Computed values

Formula & Space group & Case & Theory & Mean distance to the nearest neighbour [Å] & Distance between the film's outermost nuclei [Å] & Shortest distance between two atoms [Å] \\
\hline
MoAl5 & P6322 & (10-10) surface, 4.2 Å film & GGA-PBEsol & 2.634 & 2.937 & 2.590 \\